Computed values

trigonal Ni2HfP2 in P-3m1 was studied in r2SCAN, where its theoretical band gap with spin-orbit coupling equals 0.00 eV. monoclinic AuAg3Ca2 in Cm was studied in r2SCAN, where its theoretical band gap with spin-orbit coupling equals 0.00 eV. orthorhombic AuCaBaN in Cmcm was studied in HSE06, where its theoretical band gap with spin-orbit coupling equals 0.15 eV. Within r2SCAN, trigonal Ga6Hf10N in P-31m is found to have a theoretical band gap with spin-orbit coupling of 0.00 eV.